At the rev-vdW-DF2//r2SCAN+rVV10 level, the etch step (*O)2SiF2 + F(g) → (*O)SiF3 + *O• (F• breaking the Si-O back bond, from the Si side; once the site has reacted with 1 HF) on amorphous-phase SiO2, θ(F) = 4.1 nm⁻² (four-coordinate silicon site, initial bond distances 1.56 and 1.57 Å to fluorine, 1.60 and 1.60 Å to oxygen, 1.45 nm² cell) (remark: not checked against measurements; one patch of a glass that a learned potential made; one site of one small amorphous model; the surface is metastable, as it has a lower form) shows an adsorption energy of the reactant in the initial state, negative when bound of -0.58 eV and a ΔE_rxn (separated reactants → product) of -1.17 eV. According to r2SCAN+rVV10, the reaction O-H* + SiCl4 → O-SiCl3* + HCl (first ligand exchange) on OH/H-terminated Ge(100)-(2×1), one of each per dimer, with all OH groups on the same side of the dimer row (surface supercell of 1.28 nm²) (remark: not checked against measurements) has a ΔE_ads before reaction (negative if bound) of -0.51 eV, an energy of reaction between isolated reactants and isolated products of -0.60 eV, an energy change from separated reactants to products still adsorbed on the surface of -0.99 eV and a desorption energy of the gas-phase product of 0.39 eV. At the RPBE//r2SCAN+rVV10 level, the etch step (*Si)(*SiH)2Si• + COF2(g) → (*Si)(*SiH)2SiF + COF(g) (the dangling bond taking F from COF2) on Si(110):H (1 H per top Si) (in-plane cell area of 1.25 nm²) (remark: not checked against measurements) shows an energy of adsorption before reaction (negative = favourable) of 0.08 eV, an E(separated products) − E(separated reactants) of -0.45 eV, a relative energy of the adsorbed product state (separated reactants = 0) of -0.37 eV and a desorption energy E_des of the volatile product of -0.08 eV.